DFT results

Compound & System & Method & Remark & E$_{ads}$ of the molecule (negative = bound) [eV] \\
\hline
a-SiO$_2$ slab with 4.1 surface OH per nm² & MoOF4 adsorbed on a full inhibitor layer of (dimethylamino)trimethylsilane (bound by SiMe3(NMe2) + H* → SiC3H9* + C2H7N; 2.8 per nm²), A = 1.45 nm² per cell & rev-vdW-DF2//r²SCAN+rVV10 & not checked against measurements; one patch of a glass that a learned potential made; the slab has a lower form & -0.40 \\